Computed values

MgSnN2 (R3m), +1% uniaxial strain parallel to [0001]
functional: SevenNet-0+D3(BJ) (machine-learned potential)
frequency of the lowest Γ-point optical mode (negative values denote imaginary frequencies): 129.5 1/cm

Nb2VRe (P2/m)
functional: PET-OMat-S (machine-learned potential)
frequency of the lowest Γ-point optical mode (negative values denote imaginary frequencies): 145.6 1/cm

Ga5Sb4Bi (I-4m2), fixed In5Sb4Bi cell
functional: PET-OMAD-S (machine-learned potential)
frequency of the lowest Γ-point optical mode (negative values denote imaginary frequencies): 37.61 1/cm

FeCoAu (Pmm2)
functional: SevenNet-l3i5 (machine-learned potential)
frequency of the lowest Γ-point optical mode (negative values denote imaginary frequencies): -115.4 1/cm